{"formula": "I", "sg": "I4/mmm", "case": "at 2 GPa", "xc": "HSE06+D3(BJ)", "average DOS within approximately ±0.2 eV of the Fermi level [states/eV per atom]": 0.356, "⟨v_F⟩ [10⁵ m/s]": 16.61}